First-principles data

| Formula | Symmetry | Case | Theory | Remark | Result |
|---|---|---|---|---|---|
| α-cristobalite SiO2(101) with 4.9 F per nm², after adsorbing 0.6 HF per nm² | - | 1.63 nm² cell | r²SCAN+rVV10 | a rebuilt layer, which a real surface needn't reach | mean net atomic charge (Bader) of added H with 1 O neighbors 0.62 e; mean length of the H-O bonds formed by added H with O coordination number 1 0.959 angstrom |
| hydroxylated m-ZrO2(001) (7.5 bridging OH nm⁻²) | - | reaction O-H* + Zr(NMe2)4 → O-Zr(NMe2)3* + HNMe2 (first ligand exchange), 1.07 nm² slab cell | r²SCAN+rVV10 | other bonds change too | ΔE_ZPE of the overall reaction, from separated reactants to separated products 0.04 eV |
| the gas-phase dissociative electron attachment e⁻ + WF4Cl2 → WF4Cl⁻ + Cl | - | - | r²SCAN-D4//ωB97X-D3(BJ) | not checked against measurements | minimum energy thermochemically required for the reaction at 0 K 1.07 eV |
| SiCl2(NH2)⁻ + NH2 channel of dissociative attachment to SiCl2(NH2)2 in the gas phase | - | - | r²SCAN-D4//ωB97X-D3(BJ) | not checked against measurements | minimum energy thermochemically required for the reaction at 0 K 2.43 eV |
| β-Si3N4 | P63/m | Ga substituting for Si, charge 0, spin 1/2, about Cs symmetry, nucleus: Si with 4 N at 1.68 to 1.76 Å, 3.48 Å from the atom with the most spin, mean of 2 alike | PBEsol on HSE06 geometries | the isotropic part lacks core polarization | isotropic ²⁹Si hyperfine parameter A_iso 3.99 MHz; axial component b of the ²⁹Si hyperfine tensor (A∥ = a + 2b) -0.27 MHz |
| amorphous Ga-Zn mixed oxide with a molar Ga-to-Zn ratio of 2:1 | - | O atom (bonded to 4 Ga at 1.89 to 2.18 Å), no defects, quench #2 | r²SCAN with semicore states | such values missed their lab check; a learned potential made the glass | ¹⁷O quadrupole coupling constant (C_Q) 3.43 MHz |
| CH3 adsorbed on hydroxylated anatase TiO2(001), with 4.7 terminal OH per nm² | - | coverage 0.78 per nm², intact | r²SCAN+rVV10 | a self-trapped state could be lower; the gap nearly closes, so it's sensitive to the cell and method; the real surface's reconstruction is left out | adsorbate charge state from Bader charge analysis (net charge, electron gain negative) 0.62 e; vacuum level shift upon adsorption -0.81 eV; unsigned net spin moment of the adsorbate by Hirshfeld population analysis 0.00 Bohr magnetons |
| hcp Ru Σ7 (0001) twist grain boundary containing O | - | solute at its minimum-energy site, area per solute 1.33 nm² | r2SCAN | - | d_min(O-Ru) at the O solute 1.94 angstrom; atoms-in-molecules (AIM) charge of the O solute atom -1.00 e; Voronoi cell volume of the O solute 9.7 Å³ |
| hexafluorobutadiene adsorbed on bare TiN(100) | - | coverage 0.86 × 10¹⁴ cm⁻², molecular state | r²SCAN+rVV10 | this method missed its lab check; partly dissociated, with a bond stretched by over 18%; at best metastable, as a reacted form is lower in r2SCAN+rVV10 | electronic adsorption energy ΔE_ads, exothermic negative -2.57 eV |
| first intermediate in the aqueous oxidation of the Ge-Si bond of Ge(SiH3)(OH)2-SiH3 (a cluster model of SiGe) by H2O2 | - | 6 further explicit waters, etchant at 1 mol/L, multistep oxidation; at this point: with the bond whole | B3LYP-D4/C-PCM | - | Ge-Si bond distance (bond to the leaving group) 2.965 angstrom |
| SiH on W(110) | - | simulation cell of 1.14 nm² in the surface plane | r²SCAN+rVV10//rev-vdW-DF2 | - | average formation energy per adsorbed species at 14.1 per square nanometre, relative to SiH4 and H2 in the gas phase -1.20 eV |
| gas-phase reaction Te(OH) → Te + OH | - | - | ωB97M(2)//PBE0-D3(BJ) | not checked against measurements; spin-orbit coupling is treated only roughly | bond strength as the dissociation enthalpy at T = 298 K 255.4 kJ/mol |